crystal; symmetry; case; theory; result
ZrTe; P-6m2; (10-10) surface; the study of adsorption in HSE06+D4 (starting from r2SCAN's structures); adsorption energy of H by HSE06+D4 -1.19 eV
spinel zinc gallium oxide; -; -; G0W0 from r2SCAN (with r2SCAN's spin-orbit coupling added); "theoretical least direct gap by G0W0 with spin-orbit coupling 5.23 eV; theoretical excess of the least direct gap over the band gap by G0W0 with spin-orbit coupling 0.25 eV"